First-principles data

Q: What does r2SCAN meta-GGA give for the (11-20) surface plane of AuInSb (gold indium antimonide) (space group #156) (6.1 Å thick film)?
A: The work function Φ is 4.53 eV.

Q: What does r2SCAN meta-GGA give for a (100) film of AuAg4In (about 13 Å thick (on the ordered crystal's own axes), with Cu for the outermost Ag)?
A: The work function Φ is 4.50 eV.

Q: What does DFT (PBEsol) give for the (10-10) surface of Zr3Mn3Ge2Si (space group P-62m) (5.7 Å film)?
A: The work function Φ is 3.54 eV.

Task: estimate the HSE06 hybrid DFT result for the (110) surface plane of AuAgSb (gold silver antimonide) (space group #216) (18.2 Å thick film).
Answer: work function Φ 4.86 eV

Q: What does r2SCAN+SOC give for the (001) surface plane of Ba-Mg-In compound Ba6Mg2In (space group #69) (9.1 Å thick film)?
A: The work function Φ is 2.56 eV.

Q: What does r2SCAN+D3(BJ) give for the (110) surface plane of Ta-Cu-Zn compound TaCuZn2 (space group #99) (7.9 Å thick film)?
A: The work function Φ is 4.40 eV.

Q: What does r2SCAN meta-GGA give for the (100) surface of SrPd2Si2 (space group I4/mmm) (8.5 Å film)?
A: The work function Φ is 3.77 eV.

Q: What does BEEF-vdW give for the (110) surface plane of Ca-Y compound CaY8 (space group #139) (15.0 Å thick film)?
A: The work function Φ is 2.94 eV.

Task: estimate the DFT (PBEsol) result for the (10-10) surface plane of PdAuSb2 (palladium gold antimonide) (space group #164) (3.7 Å thick film).
Answer: work function Φ 4.87 eV

Q: What does r2SCAN meta-GGA give for the (110) surface plane of Ca-La-Ir compound Ca2La3Ir2 (space group #12) (3.7 Å thick film)?
A: The work function Φ is 2.59 eV.

Task: estimate the r2SCAN meta-GGA result for the (110) surface plane of Au-Ag compound Au8Ag (space group #139) (12.2 Å thick film).
Answer: work function Φ 5.04 eV

Q: What does r2SCAN meta-GGA give for the (101) surface of La3Ti2N6 (space group I4/mmm) (11.6 Å film)?
A: The work function Φ is 4.16 eV.

Task: estimate the HSE06 hybrid DFT result for a (100) film of BaAg2GaGe (about 9 Å thick (on the ordered crystal's own axes), with Au for the outermost Ag).
Answer: work function Φ 3.57 eV

Task: estimate the r2SCAN meta-GGA result for the (010) surface plane of TaMn2B4 (tantalum manganese boride) (space group #71) (4.7 Å thick film).
Answer: work function Φ 4.95 eV

Q: What does r2SCAN meta-GGA give for the (100) surface plane of Au-Cu-Sn compound Au2Cu2Sn (space group #127) (3.5 Å thick film) (remark: doubtful)?
A: The work function Φ is 4.41 eV.

Q: What does r2SCAN meta-GGA give for the (001) surface plane of Ti-Au compound Ti2Au (space group #139) (16.7 Å thick film)?
A: The work function Φ is 4.17 eV.

Task: estimate the DFT (PBEsol) result for the (100) surface plane of Sc-Rh-Pt-In compound ScRhPtIn (space group #119) (6.4 Å thick film).
Answer: work function Φ 4.06 eV

Task: estimate the r2SCAN+SOC result for the (101) surface plane of Hf-Rh-Cu compound Hf3RhCu2 (space group #123) (9.2 Å thick film).
Answer: work function Φ 3.89 eV

Q: What does DFT (PBEsol) give for an Ag(311) slab (15.9 Å thick film)?
A: The work function Φ is 4.33 eV.
In experiments on Ag (Fm-3m), the work function is 4.3 eV (approximate).

Q: What does r2SCAN meta-GGA give for the (100) surface plane of Ba-Ni-Ga compound BaNi3Ga2 (space group #2) (8.2 Å thick film)?
A: The work function Φ is 2.82 eV.

Task: estimate the r2SCAN+SOC result for the (11-20) surface plane of Sr-Ca-Mg-Ga compound SrCa2Mg2Ga2 (space group #166) (12.1 Å thick film).
Answer: work function Φ 3.38 eV

Q: What does HSE06+D3(BJ) give for a free-standing 2D crystal of Pd5SnSe2 (palladium tin selenide) (space group #139) (2-layer-thick film)?
A: The work function Φ is 5.11 eV.

Task: estimate the DFT (PBEsol) result for a film, in (001) orientation, of CsF2 (cesium fluoride) (roughly 11 Å in thickness, outermost F sites occupied by Cl).
Answer: work function Φ 6.27 eV

Q: What does DFT (PBEsol) give for the (10-10) surface of La3AuGa3Ge2 (space group P-62m) (12.6 Å film)?
A: The work function Φ is 2.59 eV.

Task: estimate the MS-PBEl result for the (100) surface plane of Au-Ag-In compound Au3Ag2In2 (space group #12) (11.8 Å thick film).
Answer: work function Φ 4.23 eV

Q: What does r2SCAN meta-GGA give for the (11-20) surface of NaZr2AsTe2 (space group R-3m) (5.9 Å film)?
A: The work function Φ is 4.02 eV.

Q: What does DFT (PBEsol) give for the (10-10) surface plane of TiTaC2 (titanium tantalum carbide) (space group #164) (3.6 Å thick film)?
A: The work function Φ is 3.76 eV.

Q: What does HSE06 hybrid DFT give for the (110) surface of PdCuZnAl (space group P4mm) (12.9 Å film)?
A: The work function Φ is 4.69 eV.

Q: What does DFT-LDA give for the (010) surface of CaNi2In2 (space group C2/m) (11.9 Å film)?
A: The work function Φ is 4.01 eV.

Task: estimate the HSE06 hybrid DFT result for a L12 Rh3Nb(311) slab (5.8 Å thick film).
Answer: work function Φ 4.15 eV

Q: What does r2SCAN meta-GGA give for a (11-20) film of BaPdP (about 8 Å thick (on the ordered crystal's own axes), with La for the outermost Ba)?
A: The work function Φ is 3.76 eV.

Q: What does r2SCAN+rVV10 give for the (110) surface plane of Ru-Pt-Ni-Al compound RuPtNi2Al4 (space group #99) (4.2 Å thick film)?
A: The work function Φ is 4.95 eV.